DFT results

formula & symmetry & system & theory & remark & result & experimental value \\
\hline
zinc-blende AlAs & F-43m & - & DFT (r2SCAN) & - & hole effective mass (harmonic mean over directions) 0.267 m_e & - \\
rock-salt RbH & #225 & - & rSCAN & - & hole effective mass (harmonic mean over directions) 0.975 m_e & - \\
InYAl$_2$N$_4$ & #82 & - & DFT-PBEsol & doubtful & hole effective mass (harmonic mean over directions) 1.374 m_e & - \\
B1 CaSe & - & - & MS2 & - & hole effective mass (harmonic mean over directions) 0.444 m_e & - \\
TiSiC2 & P3m1 & - & DFT (r2SCAN) & - & hole effective mass (harmonic mean over directions) 0.395 m_e & - \\
Cu2InAlO4 & R-3m & - & DFT (LDA) & doubtful & hole effective mass (harmonic mean over directions) 1.285 m_e & - \\
ScInN2 & I-42d & - & DFT-PBEsol & - & hole effective mass (harmonic mean over directions) 1.642 m_e; G$_H$ 43.84 GPa; Young's modulus (Voigt–Reuss–Hill average) 119.2 GPa; C$_{11}$ 171.8 GPa; C$_{12}$ 122.6 GPa & - \\
GaAl3Sb4 & P3m1 & - & mBJ & - & hole effective mass (harmonic mean over directions) 0.215 m_e & - \\
MgLi$_2$O$_2$ & #164 & - & PBE+D3(BJ) & - & hole effective mass (harmonic mean over directions) 1.263 m_e; G$_H$ 93.07 GPa; Young's modulus (Voigt–Reuss–Hill average) 220.9 GPa; C$_{11}$ 247.9 GPa; C$_{12}$ 65.07 GPa & - \\
K$_2$Te & #225 & ε$_{biax}$ = +1% in the (001) plane & DFT (LDA) & doubtful & hole effective mass (harmonic mean over directions) 2.284 m_e & - \\
ordered AlP$_{0.25}$As$_{0.75}$ & #160 & - & DFT-PBEsol & - & hole effective mass (harmonic mean over directions) 0.272 m_e & - \\
tetragonal BaO$_2$ & #139 & at a pressure of 10 GPa & DFT-PBEsol & - & hole effective mass (harmonic mean over directions) 2.517 m_e & - \\
ordered CdS$_{0.5}$Se$_{0.5}$ & #115 & ε$_{biax}$ = -2.4% in the (001) plane & RPBE & - & hole effective mass (harmonic mean over directions) 0.248 m_e & - \\
hexagonal Li$_3$Sb & - & - & TASK & - & hole effective mass (harmonic mean over directions) 0.527 m_e & - \\
Ga2BP3 & P3m1 & - & PBE+D3 & - & hole effective mass (harmonic mean over directions) 0.236 m_e & - \\
ordered Mg$_{0.75}$Cd$_{0.25}$Te & #8 & - & DFT-PBEsol & - & hole effective mass (harmonic mean over directions) 0.358 m_e; G$_H$ 11.60 GPa; Young's modulus (Voigt–Reuss–Hill average) 31.54 GPa; highest zone-center phonon frequency of the computed cell 274.6 cm-1; mixing enthalpy with respect to P63mc CdTe and P63mc MgTe 1.839 meV/atom; ν$_H$ 0.360 & - \\
zinc-blende BP & F-43m & - & PBEsol+D3(BJ) & - & hole effective mass (harmonic mean over directions) 0.278 m_e & - \\
ordered In$_{0.5}$Al$_{0.5}$N & #156 & - & DFT-PBE & - & hole effective mass (harmonic mean over directions) 0.426 m_e & - \\
alpha-GeTe & - & - & GLLB-SC & - & hole effective mass (harmonic mean over directions) 0.225 m_e & hole mass = 0.3 m_e (2e+20 carriers per cm³, density-of-states) \\
B$_4$Sb$_3$P & #215 & - & DFT-PBEsol & - & hole effective mass (harmonic mean over directions) 0.354 m_e; highest zone-center phonon frequency of the computed cell 666.4 cm-1; mixing enthalpy with respect to F$\bar{4}$3m BP and F$\bar{4}$3m BSb 87.97 meV/atom & - \\
hexagonal Li$_3$P & #194 & - & DFT-PBEsol & - & hole effective mass (harmonic mean over directions) 0.651 m_e; G$_H$ 35.73 GPa; Young's modulus (Voigt–Reuss–Hill average) 83.18 GPa; C$_{11}$ 102.9 GPa; C$_{12}$ 22.34 GPa & - \\
NaCl & - & at a pressure of 2 GPa & DFT-PBE & - & hole effective mass (harmonic mean over directions) 1.258 m_e & - \\
ordered Mg$_{0.5}$Zn$_{0.5}$S$_{0.5}$Se$_{0.5}$ & #156 & - & DFT-PBEsol & - & hole effective mass (harmonic mean over directions) 0.507 m_e & - \\
AlBN$_2$ & #115 & +3% shear deformation between [001] and [100] & DFT (LDA) & doubtful & hole effective mass (harmonic mean over directions) 1.392 m_e & - \\